According to harmonic transition-state theory on RPBE//rev-vdW-DF2, H loss from cyclo[C(CHCH3)CH(O)CHCHCH]* to the surface, giving cyclo[C(CHCH2)CH(O)CHCHCH]* + H*, on Rh(100) has a log10(kf/s⁻¹) at 200 °C of 7.3, a log10(kf/s⁻¹) at 300 °C of 8.3, a log10(kf/s⁻¹) at 400 °C of 8.9 and a log10 of the reverse rate coefficient in s⁻¹ per surface site at 300 °C, for unit coverages of the reacting species of 6.0. At the harmonic transition-state theory on rev-vdW-DF2 level, the reaction MoH2(cyclo[C(CHCH3)CHCHCHCH])(EtCp)* → MoH2(EtCp)* + cyclo[C(CHCH3)CHCHCHCH]* on Mo(110) (remark: this method missed its lab check on barriers; an adsorbate's ring lies on the surface, and has nearly left its metal) shows a log10(kf/s⁻¹) at 200 °C of 10.4, a log10(kf/s⁻¹) at 300 °C of 10.9 and a log10(kf/s⁻¹) at 400 °C of 11.2. According to harmonic transition-state theory on rev-vdW-DF2, HCOOH(ads) → CHOH(ads) + O(ads) on Ru(10-15) at a CO precoverage of 8.9 nm⁻² (1.35 nm² surface supercell) (remark: this method missed its lab check on clean surfaces' barriers; the layer rearranges into a higher form than its reference, and a lower one may exist; the barrier may be too high, as the path starts above the reactants' lowest state; the search may have missed a lower arrangement of the layer) has a log10(kf/s⁻¹) at 200 °C of -0.8, a log10(kf/s⁻¹) at 300 °C of 1.5, a log10(kf/s⁻¹) at 400 °C of 3.1 and a log10 of the reverse rate coefficient in s⁻¹ per surface site at 300 °C, for unit coverages of the reacting species of 4.8. According to harmonic transition-state theory on optB88-vdW//rev-vdW-DF2, the bond-breaking step that turns adsorbed CHCHC(CC)CC into adsorbed CCHC(CC)CC plus hydrogen adatom on Al/Ru-terminated RuAl(110) (remark: the same calculation in rev-vdW-DF2 missed its lab check on barriers) has a log10(kf/s⁻¹) at 200 °C of 11.0, a log10(kf/s⁻¹) at 300 °C of 11.5, a log10(kf/s⁻¹) at 400 °C of 11.8 and a log10 of the reverse rate coefficient in s⁻¹ per surface site at 300 °C, for unit coverages of the reacting species of 9.1. According to harmonic transition-state theory on rev-vdW-DF2, the dissociation of adsorbed SiH3Cl into adsorbed SiH3 and Cl on PF3-precovered Ni/Si-terminated NiSi(111) (2.6 PF3/nm²) (1.16 nm² surface supercell) (remark: this method missed its lab check on clean surfaces' barriers; an adsorbed state may be short-lived) has a log10(kf/s⁻¹) at 200 °C of 5.9, a log10(kf/s⁻¹) at 300 °C of 6.9 and a log10(kf/s⁻¹) at 400 °C of 7.6. According to harmonic transition-state theory on r²SCAN+rVV10//rev-vdW-DF2, the reaction Ir(Me-amd)(CO)2* + O* → Ir(Me-amd)(CO)* + CO2* on Ir(111) precovered with 7.4 O per nm² (1.61 nm² cell, Me-amd: N,N'-dimethylacetamidinate) (remark: the same calculation in rev-vdW-DF2 missed its lab check on clean surfaces' barriers; the barrier may be too high, as the path starts above the reactants' lowest state; the barrier may be too low, as DFT didn't follow the whole path; DFT didn't follow the whole path; may be too fast, as any rise to the separated fragments isn't counted) has a base-10 logarithm of the per-site forward rate constant in s⁻¹ at 200 °C and unit coverages of -5.2, a base-10 logarithm of the per-site forward rate constant in s⁻¹ at 300 °C and unit coverages of -1.8 and a base-10 logarithm of the per-site forward rate constant in s⁻¹ at 400 °C and unit coverages of 0.7. According to harmonic transition-state theory on rev-vdW-DF2, the reaction CH3OH* → CH3O* + H* on Si-terminated HfSi(210) (axes b < c < a) (remark: this method missed its lab check on barriers) has a log10(kf/s⁻¹) at 200 °C of 8.9, a log10(kf/s⁻¹) at 300 °C of 9.6, a log10(kf/s⁻¹) at 400 °C of 10.1, a log10 of the reverse rate coefficient in s⁻¹ per surface site at 300 °C, for unit coverages of the reacting species of 2.7 and a log10 of the reaction probability per incident gas molecule at 300 °C of 0.0. At the harmonic transition-state theory on RPBE//rev-vdW-DF2 level, the reaction C2H2* → 2 CH* on Co/Si-terminated CoSi2(110) shows a log10(kf/s⁻¹) at 200 °C of -5.6, a log10(kf/s⁻¹) at 300 °C of -2.3, a log10(kf/s⁻¹) at 400 °C of 0.1, a log10 of the reverse rate coefficient in s⁻¹ per surface site at 300 °C, for unit coverages of the reacting species of -1.0 and a log10 of the reaction probability per incident gas molecule at 300 °C of -2.6.